Computed values

HSE06 predicts that a single F-for-S substitution in a freestanding 2H-WS₂ monolayer strained in plane to εxx = εyy = −2% (remark: such sites, shapes and spins missed their lab check) has a spin magnetic moment per supercell, charge state +1 of 0.0 Bohr magnetons, a shortest F–W interatomic distance at charge +1 of 2.18 Å, a Bader charge of the F atom in charge state +1 of -0.73 e, a spin magnetic moment per supercell, charge state 0 of 1 Bohr magnetons, a shortest F–W interatomic distance at charge 0 of 2.13 Å and a Bader charge of the F atom in charge state 0 of -0.74 e.
ωB97M-V//r²SCAN+rVV10 gives the reaction OH* + phenol → OPh* + H2O (surface group's replacement) on wurtzite-phase ZnO(0001) ALD starting surface with 5.6 bridging hydroxyls (OH) per nm² (A = 1.08 nm² per surface cell) (remark: not checked against measurements; the polar slab has an unscreened field) an adsorption energy before reaction, E(adsorbed) − E(separated) of -0.98 eV and an energy of the separated products relative to the separated reactants, at the best site found of -0.57 eV.
ωB97M-V/SMD//B3LYP-D4 gives the third transition state in the aqueous cleavage of the Si-O bond of Si(CH3)2(OH)-OSiH3 (a cluster model of a low-k organosilicate) by H2PO4⁻ (3 further explicit waters, etchant at 1 mol/L, associative path; at this point: Si-O breaks) a Si-O Wiberg bond order (bond to the leaving group) of 0.13, a partial charge on the central Si from IAO population analysis of 1.67 e and an IAO atomic charge on the departing O atom of -1.04 e.
r²SCAN+rVV10//rev-vdW-DF2 predicts that Ni(cyclo[CCHCHCHCH])(NO) adsorbed on Ni-terminated δ-Ni2Si(100) (axes b < a < c) precovered with 15.3 Si per nm² (in-plane cell area 1.05 nm²) (remark: the same calculation in rev-vdW-DF2 missed its lab check on clean surfaces; the surface itself rearranges; an adsorbed state may be short-lived) has a formation energy with Ni(s), CH₄(g), NH₃(g), H₂O(g) and H₂(g) as reference species of 7.69 eV.
HSE06 gives Zr replacing Si next to S replacing O in quartz (silica) in P3₂21 (M_tot = 0 μ_B at q = +2, M_tot = 1 μ_B at q = +1, metastable state at q = +1) (remark: it has rearranged away from the named sites; a lower electronic state was found; such energies were too low in their lab check) a vertical photoluminescence energy for electron capture at charge +2 of 2.66 eV and a vertical optical transition energy for hole ionization at q = +2 of 5.16 eV.
r²SCAN+rVV10 gives clean AlN(101̄0) with adsorbed WCl₅ (coverage 1.08 per nm², reacted: split into WCl4 (on Al and N) and Cl (on Al), 1 W-Cl bond opened) (remark: not checked against measurements; other products may be lower) an energy of reactive adsorption from the gas phase, negative for exothermic adsorption of -6.48 eV.
HISS predicts that an O vacancy near the interface of HfO₂ on SiO₂ on Si(110) (4.8 Å into the amorphous HfO2 from interface 2, the first interface of SiO2 with HfO2, total charge +1, reaction: H in the O vacancy → the vacancy + H on a nearby anion) (remark: one path at one site in one model; not checked against measurements) has a forward barrier height of 3.02 eV.
DD-PBE0 on HSE06 geometries predicts that substitutional Ga next to substitutional Au in diamond cubic silicon in Fd3̄m (charge 0, spin 1, about C3v symmetry, nucleus: Ga with 3 Si at 2.39 Å and 1 Au at 2.66 Å, part of the defect, 2.66 Å from the atom with the most spin) (remark: the ground state is unsure) has a spin-up minus spin-down electron count in the atom's Voronoi cell of 0.025 electrons.